Calculated properties

HfZrSi2 (P4/mmm) was studied in vdW-DF-C09, where its cell volume per atom equals 19 Å3/atom.
Within r²SCAN+rVV10, LuCr$_{2}$AlO$_{6}$ (R3) is found to have a cell volume per atom of 10 Å3/atom.